Computed values

## MoWS2Se2 (space group P-6m2)
PBE+D3(BJ) results
electron band mass: 0.50 m0

## HgZn3O4 (space group P3m1)
SevenNet-0 (machine-learned potential) results
remark: without LO-TO splitting
maximum zone-center phonon frequency (no LO-TO splitting): 533 cm-1

## Ru11Rh (space group Amm2), -1.2% biaxial strain in the (010) plane
PET-OMat-S (machine-learned potential) results
mean atomic volume: 13.6 Å3/atom

## orthorhombic ScPb2TaO6 (space group Amm2, orthorhombic), +3.6% biaxial strain in the (010) plane
DFT-PBEsol results
energy difference ΔE with respect to the unstrained lattice: 22.64 meV atom⁻¹
mean in-plane normal stress in the tension-positive convention: 6.862 GPa

## TiReSe4 (space group P-6m2)
PBE+D3(BJ) results
mean atomic volume: 20.2 Å3/atom

## orthorhombic HfZrSi2O8 (space group C222, orthorhombic), -1% uniaxial strain along [100]
DFT-PBE results
mean atomic volume: 11.6 Å3/atom

## WS2, sheet
MS2 results
remark: without LO-TO splitting
maximum zone-center phonon frequency (no LO-TO splitting): 449 cm-1

## monoclinic MnCoOS (space group Cm, monoclinic)
PBE+D2 results
maximum local spin moment: 3.614 Bohr magnetons

## fresnoite (Ba2TiSi2O8), -2.25% biaxial strain in the (100) plane, other dimensions held
DFT (LDA) results
remark: doubtful
energy difference ΔE with respect to the unstrained lattice: 10.02 meV atom⁻¹

## rhombohedral Ba10As5ClBr4 (space group R-3m, rhombohedral)
DFT-PBE results
enthalpy of formation: -1.72 eV per atom

## B2 TiRu, +2.4% uniaxial strain along [110]
DFT-PBE results
calculated density: 8.384 g/cm3
⟨dNN⟩: 2.645 Å
smallest first-neighbour distance of ruthenium: 2.645 Å
longest center-to-vertex distance in the Ru coordination polyhedron: 2.707 Å
average transverse strain: -0.691 %

## rhombohedral In4PAs3 (space group R3m, rhombohedral), +1.5% biaxial strain in the (0001) plane
LAK results
mean atomic volume: 29.8 Å3/atom

## CuAu-ordered GaAlAs2 (space group P-4m2, tetragonal)
DFT (LDA) results
remark: doubtful
static relative permittivity: 13.4

## monoclinic Sn4Hf3GeN8 (space group Pm, monoclinic), +1% biaxial strain in the (100) plane
DFT (LDA) results
cell length a: 5.293 Å
unit-cell parameter b: 5.897 Å
c: 8.023 Å
calculated density: 7.924 g/cm3
⟨dNN⟩: 2.017 Å
smallest first-neighbour distance of tin: 2.171 Å

## orthorhombic In2Ga3As5 (space group Imm2, orthorhombic), -0.8% biaxial strain in the (001) plane
PET-OMAD-S (machine-learned potential) results
mean atomic volume: 24.6 Å3/atom

## rhombohedral Ca3ZnO4 (space group R-3m, rhombohedral)
rigid-ion Morse (force field) results
lowest zone-center optical phonon frequency (negative if imaginary): 58.79 cm-1